compound  case  theory  remark  height of H above the clean surface's top atoms [Å]  distance from H to the nearest Si [Å]  Bader charge of H [e]
atomic H on the Si-terminated C49-TiSi2(021) surface  axes a < c < b, 1.2 H atoms/nm², most stable site  rev-vdW-DF2  the real surface would probably be partly covered by its own adatoms  0.58  1.57  -0.60